{"compound": "TiPd2In", "space_group": "P63/mmc", "system": "(10-10) surface, 11.4 Å film", "method": "r2SCAN+SOC", "density of states within about 0.2 eV of the Fermi level [states/eV per atom]": 0.659}
{"compound": "CdIn2O4", "space_group": "I41/amd", "system": "Cr substituting for Cd, 1 in 4", "method": "HISS", "computed gap between filled and empty levels [eV]": 1.883, "net spin moment of the cell [μB]": 4, "largest spin moment on one atom [μB]": 3.424}
{"compound": "trigonal Nb2YBa3O9", "space_group": "P-3m1, No. 164", "system": "neutral missing barium atom (site 2 of 2), 30-atom cell, from the pure elements", "method": "r2SCAN", "formation energy [eV]": 2.92}
{"compound": "trigonal Ni2CoFe(10-10) slab", "space_group": "P-3m1, No. 164", "system": "6.4 Å film", "method": "HISS", "density of states within about 0.2 eV of the Fermi level [states/eV per atom]": 0.251, "spin polarisation near the Fermi level [%]": 10.03, "largest spin moment on one atom [μB]": 3.260}
{"compound": "tetragonal Co8V", "space_group": "I4/mmm, No. 139", "method": "PBEsol", "remark": "doubtful", "elastic constant C13 [GPa]": 191.0, "elastic constant C33 [GPa]": 332.6, "elastic constant C44 [GPa]": 170.4, "largest spin moment on one atom [μB]": 1.373, "Poisson's ratio (Hill average)": 0.283, "longitudinal speed of sound in a polycrystal [km/s]": 6.577}
{"compound": "Pb3Sn3S2Se4", "space_group": "P-3m1", "system": "(10-10) surface, 3.6 Å film", "method": "HSE06", "remark": "doubtful: it includes the strain energy of another functional's geometry", "surface energy [J/m²]": 0.37}
{"compound": "trigonal Al3Ga3P5Sb", "space_group": "P3m1, No. 156", "system": "silicon dopant on an aluminum site (site 1 of 3), 1 in 9", "method": "PBEsol", "substitution energy [eV]": 1.65}
{"compound": "CoNiCu", "space_group": "P4mm", "system": "(110) surface, 3.5 Å film", "method": "HISS", "magnetic moment [μB per atom]": 0.98}
{"compound": "hexagonal AgAu5", "space_group": "P-6m2, No. 187", "system": "platinum dopant on a silver site, 1 in 4", "method": "LDA", "remark": "doubtful", "density of states within about 0.4 eV of the Fermi level [states/eV per atom]": 0.318}
{"compound": "Zr3RhNi2Ga3", "space_group": "P-62m", "method": "MACE-MPA-0 (machine-learned potential)", "formation energy [eV per atom]": -0.70}
{"compound": "monoclinic HfY5P6", "space_group": "C2/m, No. 12", "system": "sulfur dopant on a phosphorus site (site 1 of 2), 1 in 18", "method": "r2SCAN", "substitution energy [eV]": -1.17}
{"compound": "ScTiIrNi", "space_group": "F-43m", "system": "(110) surface, 8.8 Å film", "method": "rev-vdW-DF2", "density of states within about 0.2 eV of the Fermi level [states/eV per atom]": 0.849}
{"compound": "monoclinic CoBaSO", "space_group": "P2_1/m, No. 11", "system": "sodium dopant on a barium site, 1 in 8", "method": "HSE06", "substitution energy [eV]": 3.34}
{"compound": "tetragonal lithium hexafluorostannate (Li2SnF6)", "space_group": "P4_2/mnm, No. 136", "system": "neutral lithium on the tin site, 36-atom cell", "method": "BLYP", "net spin moment of the cell [μB]": 3, "largest spin moment on one atom [μB]": 0.530}
{"compound": "trigonal Al2TiSrBa2O9", "space_group": "P-3m1, No. 164", "method": "r2SCAN", "formation energy [eV per atom]": -3.04}
{"compound": "tetragonal Al6GaAs7", "space_group": "I-4m2, No. 119", "system": "neutral missing arsenic atom (site 4 of 4), 28-atom cell, from the pure elements", "method": "SCAN+rVV10", "remark": "doubtful: it includes the strain energy of another functional's geometry", "formation energy [eV]": 4.23}